gas-phase ion-pair formation e⁻ + S(NMe2)2 → S(NMe2)⁻ + NMe2⁺ (rearranged) + e⁻ / ωB97M-V//ωB97X-D3(BJ) (remark: not checked against measurements) / thermochemical threshold energy at 0 K: 6.66 eV
monoclinic hafnium oxide in P2₁/c, No. 14, Ir_Hf, charge 0, spin 1/2, about C1 symmetry, nucleus: Hf with 7 O at 2.04 to 2.22 Å, 3.18 Å from the atom with the most spin / PBEsol on HSE06 geometries (remark: hardly checked against measurements for such a metal; the isotropic part lacks core polarization) / isotropic ¹⁷⁷Hf hyperfine coupling a: 22.4 MHz / axial ¹⁷⁷Hf hyperfine coupling b (A∥ = a + 2b): 1.31 MHz